{"compound": "4H-SiC", "space_group": "P63mc", "system": "Mg on Si's site next to P on C's site, 4H polytype, charge +1, spin 1, on the quasi-cubic site of C and the quasi-cubic site of Si, about Cs symmetry, nucleus: C with 3 Si at 1.85 to 1.89 Å and 1 Mg at 2.11 Å, with the most spin, mean of 2 alike", "method": "DFT-HSE06", "isotropic ¹³C hyperfine coupling a [MHz]": 26.2, "axial ¹³C hyperfine coupling b (A∥ = a + 2b) [MHz]": 26.4, "net spin on the atom (in its Voronoi cell) [electrons]": 0.565, "net s spin on the atom (in its PAW sphere) [electrons]": 0.018, "net p spin on the atom (in its PAW sphere) [electrons]": 0.304}